HSE06 ΔSCF on r2SCAN+rVV10 geometries predicts that an N atom (in Br2H2HfN; bonded to 2 H and Hf; accepting an H bond from O) of the adsorbed product of the step O-HfBr3* + NH3 → O-HfBr2(NH2)* + HBr (earlier: HfBr4 binds at O-H and loses Br as HBr) on silanol-terminated SiO₂ (α-cristobalite, (101) face) with 4.9 single ≡Si–OH sites per nm² (coverage 0.61 per nm²) (remark: not checked against measurements; the product may have lower forms) has a ΔE_B(N 1s) relative to N bound to 3 H in NH₃(g) of -1.59 eV. HSE06 ΔSCF on r2SCAN geometries gives a boron antisite on the nitrogen site (B_N) in c-boron nitride (charge -2, atom: N with 4 B at 1.52 to 1.60 Å, 2.6 Å from the defect) (remark: such values missed their lab check) a N 1s core-electron binding energy shift (ΔCEBE) relative to the pristine lattice of -1.65 eV. PBEsol ΔSCF on r2SCAN+rVV10 geometries predicts that an N atom (in C4H12NSi; bonded to 2 C and Si, and to Ga of the surface) of reacted SiMe3(NMe2) (split into C4H12NSi (on Ga and N) and CH3 (on Ga)) on bare GaN(10-10) (coverage 1.01 per nm²) (remark: not checked against measurements; other products may be lower) has a N 1s core-level shift (CLS) from the N site with 2 C and one Si as nearest neighbors in an isolated DMATMS molecule of 1.08 eV. PBEsol ΔSCF on HSE06 geometries gives an N atom (bonded to 4 Ga at 1.95 to 2.00 Å; 1.6 Å into the GaN from the interface) in a stack of Si₃N₄/GaN(11̄00) interface (remark: atoms' shifts narrowly missed their lab check; one small model of the interface) a N 1s core-level shift with respect to the mean binding energy in the GaN interior of -0.04 eV, an initial-state N 1s CLS (vs. GaN interior average) of 0.01 eV and a final-state term of ΔE_B(N 1s) relative to the mean line in the GaN interior of -0.05 eV.